Simulation summary

| crystal | symmetry | system | theory | remark | mean atomic volume [Å³/atom] |
|---|---|---|---|---|---|
| InGa2AlP4 | I-42m | - | OFR2 | - | 21 |
| RhIn2 | Fm-3m | - | DFT (r2SCAN) | - | 21 |
| SiSSe | Ima2, #46 | biaxial ε_∥ = -1%, (010) plane | r2SCAN+D3(BJ) | - | 26 |
| YRu2Si2 | Fmmm | - | DFT-PBEsol | doubtful: it relaxed to a cell whose proportions differ from the given one's by over 8% | 16 |